We ran OFR2 on USi3 [#221] (biaxially strained by +1.5% in the (001) plane, cell otherwise fixed) and found that its density of states N(E) averaged over approximately E_F ± 0.2 eV is 0.771 states/eV per atom, its mean magnitude of the group velocity on the Fermi surface is 4.132 10⁵ m/s, its E_strain is 6.639 meV/atom and its average of the two in-plane principal stresses (tension taken as positive) is 4.553 GPa.

When TaTiMoPd [#99] is calculated with DFT-HSE06, the density of states N(E) averaged over approximately E_F ± 0.2 eV is 0.486 states/eV per atom and the mean magnitude of the group velocity on the Fermi surface is 5.064 10⁵ m/s.

When Hf2VW3 [P4/mmm] (on the lattice of Ta2VW3) is calculated with mBEEF, the density of states N(E) averaged over approximately E_F ± 0.2 eV is 1.277 states/eV per atom.

When Ni3Pt4Cu [#123] (under 2.5 GPa) is calculated with DFT-HSE06, the density of states N(E) averaged over approximately E_F ± 0.2 eV is 0.337 states/eV per atom, the degree of spin polarisation around E_F is -30.25 % and the largest atomic spin magnetic moment is 1.325 Bohr magnetons.